DFT results

According to a collision-limit estimate on r²SCAN-D4//PBE0-D3(BJ), the gas-phase reaction GeCl(OiPr)3 → GeCl(OiPr)2 + OiPr (remark: not checked against measurements) has a log10 of an upper bound on the high-pressure rate constant in s⁻¹ (200 °C) of -17.5, a log10 of an upper bound on the high-pressure rate constant in s⁻¹ (300 °C) of -10.7 and a log10 of an upper bound on the high-pressure rate constant in s⁻¹ (400 °C) of -6.0.
According to a collision-limit estimate on CCSD(T)//PBE0-D3(BJ), the gas-phase reaction MgCl(NCO) → MgCl + NCO (remark: not checked against measurements) has a log10 of an upper bound on the high-pressure rate constant in s⁻¹ (200 °C) of -32.5, a log10 of an upper bound on the high-pressure rate constant in s⁻¹ (300 °C) of -23.6 and a log10 of an upper bound on the high-pressure rate constant in s⁻¹ (400 °C) of -17.4.